DFT results

Q: What does HSE06 give for neutral S$_{\mathrm{i}}$ in monoclinic Cd$_{5}$HgS$_{3}$Se$_{3}$ [Cm] (36-site supercell)?
A: The largest displacement of a host atom is 1.041 Å.

Task: estimate the r²SCAN result for neutral H$_{\mathrm{i}}$ in rhombohedral Rh$_{3}$Al$_{4}$ [R$\bar{3}$m] (28-site supercell).
Answer: largest displacement of a host atom 0.084 Å